Simulation summary

At the HSE06 hybrid DFT level, Ag2K6IBr3 [C2] shows a crystal density of 2.754 g/cc, a mean distance to the closest neighbouring atom of 3.369 Å, an a of 8.434 Å, a unit cell dimension b of 14.75 Å, a lattice constant c of 8.424 Å and a ∠(a, c) of the conventional cell of 109.9 °.